## C$_{12}$H$_{12}$CdN$_{10}$O$_{2}$ [P2$_{1}$/c, no. 14]
r2SCAN+rVV10 results
C11: 53.1 GPa
C12: 20.5 GPa
C13: 21.8 GPa
C22: 31.7 GPa
C23: 21.6 GPa
C33: 39.1 GPa

## Y4Pd15In [P4/mmm]
DFT (r2SCAN) results
computed E$_{g}$: 0.00 eV

## Pt$_{2}$ZnIn [I4/mmm, no. 139]
DFT (r2SCAN) results
unscreened free-electron (Drude) plasma energy: 7.40 eV
lowest of the three principal unscreened plasma energies: 6.19 eV
lowest plasmon energy: 13.92 eV
LSPR quality factor −ε′/ε″ (λ = 633 nm): 0.40
total solar absorptance of an opaque surface: 36 %
luminous transmittance T$_{lum}$ for a 10 nm thin film: 41 %

## Sr$_{2}$Ca$_{2}$Ga$_{3}$ [C2/m, no. 12]
DFT (r2SCAN) results
smallest gallium–gallium separation d$_{min}$: 2.62 Å
closest Ca–Ga contact distance: 3.12 Å
closest Sr–Ga contact distance: 3.25 Å

## Tl3NpSe3 [P21/m]
r2SCAN+rVV10 results
Np magnetic moment: 3.70 μB

## YNbB$_{4}$ [Immm, no. 71]
DFT (r2SCAN) results
avg. Bader charge (Y): 1.58 e
avg. Bader charge (Nb): 1.33 e
avg. Bader charge (B): -0.73 e

## C14H14BrNO3 [P-1]
r2SCAN+rVV10 results
principal component of the electric field gradient at the nitrogen site: -6.57 ×10²¹ V/m²
η$_{Q}$(N): 0.42
modulus of the nitrogen nuclear quadrupole coupling e²Qq/h: 3.25 MHz
frequency of the uppermost N NQR line: 2.77 MHz
principal component of the electric field gradient at the bromine site: 67.9 ×10²¹ V/m²
η$_{Q}$(Br): 0.08

## CaBiF$_{6}$ [R$\bar{3}$, no. 148]
DFT (r2SCAN) results
C11: 16.1 GPa
C12: -6.9 GPa
C13: 11.4 GPa
C33: 37.8 GPa
C44: 24.3 GPa
C14: -11.2 GPa

## C13H11ClO3S [P-1]
r2SCAN+rVV10 results
m$_{e}$* (15° from [11$\bar{1}$]): 5.7 m₀
m$_{e}$* (22° from [111]): 15 m₀
m$_{e}$* (14° from [1$\bar{1}$0]): 20 m₀

## Li3NdHo2Te6 [C2/m]
r2SCAN+rVV10 results
hole effective mass m$_{h}$* normal to the (001) plane: 0.26 m₀
m*$_{h}$,b: 1.3 m₀
m*$_{h}$,a: 1.3 m₀

## C$_{15}$H$_{9}$F$_{5}$N$_{2}$O$_{2}$ [P$\bar{1}$, no. 2]
r2SCAN+rVV10 results
closest H–N contact distance: 1.02 Å
closest C–H contact distance: 1.08 Å
closest C–O contact distance: 1.23 Å
closest C–F contact distance: 1.32 Å
smallest carbon–carbon separation d$_{min}$: 1.38 Å

## Mg$_{3}$Pt$_{12}$Al [P4/mmm, no. 123]
DFT (r2SCAN) results
L* value: 85
colour parameter a*: -4
b* coordinate in CIELAB colour space: 0.00
C*: 4

## La$_{3}$MgFe$_{8}$ [R3m, no. 160]
DFT (r2SCAN) results
ρλ figure of merit along the worst transport axis: 34.6 ×10⁻¹⁶ Ω m²
spin polarization of the current: 27 %

## Sc$_{5}$Bi [Cmmm, no. 65]
DFT (r2SCAN) results
N(E$_{F}$) including spin-orbit coupling: 0.87 per eV per atom

## HfTe [I41md]
DFT (r2SCAN) results
reflectance (λ = 450 nm): 44 %
reflectance (λ = 550 nm): 43 %
reflectance (λ = 633 nm): 47 %
reflectance (λ = 650 nm): 47 %

## Sm$_{5}$Ga$_{3}$ [I4/mcm, no. 140]
DFT (r2SCAN) results
Sm 5d projected DOS at the Fermi level (states/eV per Sm atom): 1.02
Ga 4s projected DOS at the Fermi level (states/eV per Ga atom): 0.025
Ga 4p projected DOS at the Fermi level (states/eV per Ga atom): 0.37